{"compound": "karrooite (MgTi2O5)", "space_group": "Cmcm", "method": "PBE", "calculated band gap Eg [eV]": 2.88, "measured": "band gap 3.6 eV (298 K)"}
{"compound": "In2GaAs3", "space_group": "P3m1", "system": "(11-20) surface, 10.7 Å film", "method": "r2SCAN", "calculated band gap Eg [eV]": 1.07}